At the r2SCAN level, NaMgSb (P4/nmm) shows a net magnetic moment of 0.00 μB/atom. At the r2SCAN+rVV10 level, BiAuO3 (Pnma) shows a net magnetic moment of 0.00 μB/atom. At the HSE06 level, Rb2ZnSnTe4 (I-4) shows a net magnetic moment of 0.00 μB/atom. At the r2SCANh level, Mg8Hg7CdSi16As32 (I-4) shows a net magnetic moment of 0.00 μB/atom. According to r2SCAN, Sc12Co6Te (Im-3) has a net magnetic moment of 0.06 μB/atom. At the r2SCAN level, La3Ni4P4O2 (I4/mmm) shows a net magnetic moment of 0.00 μB/atom. At the r2SCAN level, tetragonal bismuthyl chloride (P4/nmm) shows a net magnetic moment of 0.00 μB/atom. At the r2SCAN level, ScNbN2 (R-3m) shows a net magnetic moment of 0.00 μB/atom. According to r2SCAN, BaMg2O3 (C2/m) has a net magnetic moment of 0.00 μB/atom. At the r2SCAN level, LiMgPd2Al2 (Pmc2_1) shows a net magnetic moment of 0.00 μB/atom. At the r2SCAN level, HfTaB2 (Pmmn) shows a net magnetic moment of 0.00 μB/atom. According to r2SCAN, Mg15PdHf8O32 (P1) has a net magnetic moment of 0.00 μB/atom. According to r2SCAN, ThNi2In (Pmma) has a net magnetic moment of 0.00 μB/atom. According to r2SCAN, Nb3B4 (Immm) has a net magnetic moment of 0.00 μB/atom. At the r2SCAN level, MgAl2Ge2 (P-3m1) shows a net magnetic moment of 0.00 μB/atom. According to r2SCAN+rVV10, SrSn2As2 (R-3m) has a net magnetic moment of 0.00 μB/atom.